| Compound | Symmetry | System | Theory | Remark | Result | experiment |
|---|---|---|---|---|---|---|
| InHg₂LiSe₂S₂ | P4̄, no. 81 | (2+2) SL | HSE06 | - | calculated band gap 1.53 eV | - |
| Au₂W₃Ta₃ | R32, no. 155 | (1+1) SL | EAM (force field) | - | volume 17.8 Å³/atom | - |
| OsRuAl4 | Pmc21 | 1 + 1 superlattice | HSE06 | - | formation energy -0.66 eV/atom | - |
| Au₂Cr₃V₃ | R3̄, no. 148 | (2+2) SL | SevenNet-0 (machine-learned potential) | - | shear modulus (Hill average) 34.14 GPa; Young's modulus (Hill average) 96.25 GPa; Poisson's ratio (Hill average) 0.410; longitudinal speed of sound in a polycrystal 4.624 km/s; transverse speed of sound in a polycrystal 1.808 km/s; elastic Debye temperature 253.3 K | - |
| cobalt(II) selenide | - | free-standing 2D crystal, two monolayers stacked with a 180° twist, selenium above selenium | r2SCAN+rVV10 | - | calculated band gap 0.00 eV | - |
| Pd4NiCu3 | P4/mmm | - | LDA | - | formation energy -0.05 eV/atom | - |
| Al₂Co₂SiGe | P4mm, no. 99 | (1+1) SL | PET-OMat-S (machine-learned potential) | - | elastic Debye temperature 491.1 K | - |
| BaAu3Ga | I4mm | - | r²SCAN | - | formation energy -0.63 eV/atom | - |
| Ag₂RhRuW₄ | P4/mmm, no. 123 | (1+1) SL | HSE06 | - | calculated band gap 0.00 eV | - |
| SnCu₂STe₂ | Imm2, no. 44 | - | r²SCAN | - | density 5.758 g/cm³; mean distance to the nearest neighbour 2.424 Å; lattice constant a 4.256 Å; lattice constant b 12.57 Å; lattice constant c 5.745 Å; mean distance from Sn to its 4 nearest neighbours 2.687 Å | - |
| ZrHfGe₂ | Pmc2₁, no. 26 | (2+2) SL | r²SCAN | - | volume 18.5 Å³/atom | - |
| NbS₂H | - | free-standing 2D crystal, two monolayers in the same orientation, sulfur above sulfur | HSE06+D3 | - | calculated band gap 2.92 eV | - |
| Cu₂Co₈NbTa | P4̄m2, no. 115 | (1+1) SL | OFR2 | - | net magnetic moment 0.63 μB/atom | - |
| CoRhRu | Pmm2, no. 25 | - | PBEsol+DMFT | - | largest lasting moment of a d shell in the paramagnet 0.709 μB; largest instantaneous moment of a d shell 1.660 μB; mass enhancement of the quasiparticles 1.641 | - |
| LaCaTeSe | P4mm, no. 99 | (2+2) SL | MVS | - | density of states within about 0.4 eV of the Fermi level 0.384 states/eV per atom | - |
| Zr₂TeSe | Pmc2₁, no. 26 | - | optB86b-vdW | - | density of states within about 0.4 eV of the Fermi level 0.454 states/eV per atom | - |
| GaAlB₂N₃Sb | R3m, no. 160 | (1+1) SL | optB88-vdW | - | density of states within about 0.4 eV of the Fermi level 0.096 states/eV per atom | - |
| ZnPdPtSc | I4̄m2, no. 119 | - | MACE-MPA-0 (machine-learned potential) | - | shear modulus (Hill average) 51.20 GPa; Young's modulus (Hill average) 137.1 GPa; elastic constant C11 184.6 GPa; elastic constant C12 99.47 GPa; elastic constant C13 130.1 GPa; elastic constant C33 204.5 GPa | - |
| Ti₃Sb | Cmcm, no. 63 | - | SCAN | - | density of states within about 0.4 eV of the Fermi level 1.051 states/eV per atom | - |
| Sc₆BC | P2/c, no. 13 | (2+2) SL | PBEsol | - | calculated band gap 0.00 eV | - |
| Al₂BiGaO₆ | R3, no. 146 | (1+1) SL | LDA | - | hole mass (harmonic mean over directions) 1.669 m_e | - |
| Zr₂TiHfS₂Se₆ | Pm, no. 6 | (1+1) SL | r2SCAN+D3(BJ) | - | density 5.485 g/cm³; mean distance to the nearest neighbour 2.564 Å; lattice constant a 6.386 Å; lattice constant b 3.694 Å; lattice constant c 12.15 Å; β of the conventional cell 90.27 ° | - |
| Fe₃MnZr₄ | P4/mmm, no. 123 | - | HSE06 | - | density of states within about 0.4 eV of the Fermi level 0.238 states/eV per atom | - |
| InSnCu2 | P-3m1 | 2 + 2 superlattice | HSE06 | - | formation energy -0.01 eV/atom | - |
| cubic KTO | - | - | r²SCAN | - | reflectance at 589 nm 16.08 %; refractive index at 589 nm 2.339; extinction coefficient at 589 nm 0.000 | refractive index = 2.24 (cubic perovskite, at 633 nm, 298 K) |
| NiRhSrSb₂ | P4/nmm, no. 129 | - | TPSS | doubtful: it includes the strain energy of another functional's geometry | formation energy -0.61 eV/atom | - |
| PbInTi₄ | C2/m, no. 12 | (2+2) SL | r²SCAN | - | density 7.558 g/cm³; mean distance to the nearest neighbour 2.877 Å; lattice constant a 13.55 Å; lattice constant b 3.840 Å; lattice constant c 8.675 Å; β of the conventional cell 90.16 ° | - |
| IrPdTi₂SiGe | P2₁, no. 4 | (2+2) SL | r²SCAN | - | calculated band gap 0.00 eV | - |
| Ag₄Y₂AlLa | P4/mmm, no. 123 | (1+1) SL | r²SCAN | - | volume 22.6 Å³/atom | - |
| GaInP₂ | Cmmm, no. 65 | (1+1) SL | HSE06 | - | density 4.224 g/cm³; mean distance to the nearest neighbour 2.417 Å; lattice constant a 9.618 Å; lattice constant b 10.05 Å; lattice constant c 4.010 Å; mean distance from In to its 4 nearest neighbours 2.546 Å | - |
| rock-salt GaTe | Fm-3m | - | r²SCAN | - | calculated band gap 0.00 eV | GaTe (C2/m): band gap = 1.66 eV (298 K) |
| ZnAg₄Sr₂Ge₃ | P4̄m2, no. 115 | - | r²SCAN | - | formation energy -0.28 eV/atom | - |